| Compound | Symmetry | Case | Method | Remark | Result |
|---|---|---|---|---|---|
| orthorhombic ordered Sn0.5Ge0.2Si0.3 | Imm2, no. 44 | - | r2SCAN | - | lattice constant a 4.252 Å; lattice constant b 4.276 Å; lattice constant c 30.47 Å; density 4.934 g/cm³; mean distance to the nearest neighbour 2.580 Å |
| orthorhombic TaTiC | Pmmn, no. 59 | - | SCAN+rVV10 | - | density of states within about 0.2 eV of the Fermi level 0.566 states/eV per atom |
| In5P4As | Imm2 | - | PET-OMat-S+D3(BJ) (machine-learned potential) | - | shear modulus (Hill average) 29.48 GPa; Young's modulus (Hill average) 76.30 GPa; Poisson's ratio (Hill average) 0.294; Vickers hardness (empirical estimate) 4.451 GPa; longitudinal speed of sound in a polycrystal 4.537 km/s; transverse speed of sound in a polycrystal 2.450 km/s |
| monoclinic In2Al2N3As | Cm, no. 8 | - | PBEsol | - | density of states within about 0.2 eV of the Fermi level 0.075 states/eV per atom |
| trigonal SnGeHfO6 | P312, no. 149 | - | SOGGA11 | - | bulk modulus 181 GPa |
| orthorhombic BaSrBeAs2 | Cmc21, no. 36 | - | PBEsol | - | volume 27.8 Å³ per atom |
| tetragonal TaMo2Pt | P42/mmc, no. 131 | - | MACE-MPA-0 (machine-learned potential) | - | shear modulus (Hill average) 81.51 GPa; Young's modulus (Hill average) 222.5 GPa; elastic constant C11 455.4 GPa; elastic constant C12 188.0 GPa; elastic constant C13 188.2 GPa; elastic constant C33 429.4 GPa |
| D022 vanadium trialuminide | I4/mmm, no. 139 | biaxial ε_∥ = -0.5%, (110) plane | HISS | without LO-TO splitting | highest zone-center phonon frequency 420 cm⁻¹ |
| monoclinic RbK2TlBr4 | P2/m, no. 10 | - | HSE06 | - | calculated band gap 4.68 eV |
| tetragonal TiNb2Ru3 | P4/mmm, no. 123 | - | PET-OMAD-S (machine-learned potential) | - | formation energy -0.37 eV per atom |
| tetragonal K2MgGeTe4 | I-42m, no. 121 | - | HSE06 | - | formation energy -0.82 eV per atom |
| AgCuPS4 | I-4 | - | LDA | - | lowest optical phonon at the zone centre (negative if imaginary) 60.05 cm⁻¹ |